In the lab, AgAlP2Se6 (monoclinic) shows a band gap of 2.42 eV. Calculations on AgAlP2Se6 [C2] with HSE06+D3 yield a calculated smallest direct gap of 2.43 eV, a calculated band gap in the presence of spin-orbit coupling of 2.04 eV, a theoretical density of 5.01 g/cm3 and an E_hull (compound itself excluded from the hull) of -63 meV per atom.